Simulation summary

According to r2SCAN+rVV10, a free-standing (010) film of 2 cation layers cut from non-polar orthorhombic (Pbcn) ZrO2 (indexed on a 5.0 × 5.6 × 5.2 Å cell, bare) (remark: this method missed its lab check; the Pbcn crystal isn't quite a minimum; the film left that phase as it relaxed, and what it became depends on the search) has a change from the bulk in the spacing between cation layers 1 and 2 (counted from the surface, mean of both faces) of -3.5 %.